When the reaction Sn-O + H2O → Sn-OH + H-O of one molecule with one Sn-O bond in SnO₂ in non-crystalline form (at the transition state for one representative 2.22 Å Sn–O bond, attacked Sn coordinated by 7 O, leaving O by 3 Sn at 113° and 139° to that bond) is calculated with r2SCAN+rVV10 (remark: a learned potential made the glass; the attacked bond doesn't fully break), the Bader charge on the attacked Sn atom is 2.53 e, the partial charge (Bader) on the leaving O is -1.26 e, the net atomic charge of the molecule's O from Bader analysis is -1.30 e and the Bader charge q(H) of the transferred atom is 0.59 e.